At the DFT-LDA level, trigonal RuCo<sub>2</sub>NiAl<sub>2</sub> intermetallic in P3m1, no. 156 shows a net magnetization of 0.18 μ_B/atom.
At the MACE-MPA-0 (machine-learned potential) level, orthorhombic Ti<sub>4</sub>PtNiAl<sub>6</sub> intermetallic in Imm2, no. 44 shows a Voigt–Reuss–Hill shear modulus of 67.15 GPa, an aggregate Young's modulus Y (VRH) of 173.5 GPa, a Poisson's ratio ν<sub>H</sub> in the Hill approximation of 0.292, a longitudinal sound speed in the polycrystalline material of 6.432 km/s, a polycrystalline transverse sound velocity of 3.486 km/s and a Θ<sub>D</sub> (elastic) of 467.5 K.